When an O atom (bonded to 2 In, 1 Ga and 1 Zn at 1.89 to 2.24 Å) in a-InGaZnO4 obtained at a quenching rate of 270 K ps⁻¹ (no defects, quench #8) is calculated with r²SCAN (remark: such values missed their lab check; a learned potential made the glass), the ¹⁷O NMR quadrupolar coupling parameter C_Q is -3.17 MHz and the electric field gradient asymmetry parameter is 0.82.